We ran optB88-vdW//r²SCAN+rVV10 on bis(cyclopentadienyl)ruthenium adsorbed on a full inhibitor layer of butylphosphonic acid (bound by BuPO3H2 → PC4H10O3* + ½ H2; 5.4 per nm²), less one molecule per cell, on bare (111) face of copper (1.48 nm² surface unit cell) (remark: not checked against measurements; the reference layer relaxed to a lower form) and found that its E_ads of the molecule (negative = bound) is -0.63 eV.
When bis(ethylcyclopentadienyl)ruthenium adsorbed on a full inhibitor layer of pentanenitrile (bound by BuCN → C5H8N* + ½ H2; 2.5 per nm²), less one molecule per cell, on bare (0001) face of ruthenium (1.57 nm² surface unit cell) is calculated with rev-vdW-DF2//r²SCAN+rVV10 (remark: not checked against measurements), the E_ads of the molecule (negative = bound) is -0.76 eV.
We ran r²SCAN+rVV10 on bis(ethylbenzene)molybdenum adsorbed on a full inhibitor layer of ethanol (bound by EtOH → C2H5O* + ½ H2; 6.7 per nm²) on bare TiN(100) (1.78 nm² cell) (remark: not checked against measurements; its electronic state is in doubt) and found that its E_ads of the molecule (negative = bound) is -0.67 eV.
When H2O adsorbed on a full inhibitor layer of butylphosphonic acid (bound by BuPO3H2 → PC4H10O3* + ½ H2; 5.4 per nm²) on bare W(110) (1.48 nm² cell) is calculated with RPBE//r²SCAN+rVV10 (remark: r2SCAN+rVV10 missed its lab check on layers' densities and losses), the E_ads of the molecule (negative = bound) is 0.76 eV.
We ran HSE06-D3(BJ)//r²SCAN+rVV10 on 1-hexyne adsorbed on amorphous Si3N4 with 4.3 NH2 and 4.3 NH per nm² (1.16 nm² cell) (remark: not checked against measurements; one patch of a glass that a learned potential made; the slab has a lower form) and found that its E_ads of the molecule (negative = bound) is -0.87 eV.
When bis(acetylacetonato)dioxomolybdenum adsorbed on a full inhibitor layer of acetylacetone (enol) (bound by Hacac → C5H7O2* + ½ H2; 3.3 per nm²), less one molecule per cell, on bare (110) face of molybdenum (1.54 nm² surface unit cell) is calculated with rev-vdW-DF2//r²SCAN+rVV10 (remark: not checked against measurements; the inhibitors move aside, over an unknown barrier), the E_ads of the molecule (negative = bound) is -2.15 eV.
When H2O adsorbed on a full inhibitor layer of bis(dimethylamino)dimethylsilane (bound by SiMe2(NMe2)2 + H* → SiC4H12N* + C2H7N; 2.1 per nm²) on amorphous SiO2 with 4.1 OH per nm² (1.45 nm² cell) is calculated with ωB97M-V//r²SCAN+rVV10 (remark: r2SCAN+rVV10 missed its lab check on layers' densities and losses; one patch of a glass that a learned potential made; the slab has a lower form), the E_ads of the molecule (negative = bound) is -0.57 eV.
When Mo(C6H6)2 adsorbed on amorphous Al2O3 with 7.2 OH/nm² (1.11 nm² surface unit cell) is calculated with r²SCAN+rVV10 (remark: not checked against measurements; a structure isn't fully relaxed; one patch of a glass that a learned potential made; the slab has a lower form), the E_ads of the molecule (negative = bound) is -0.92 eV.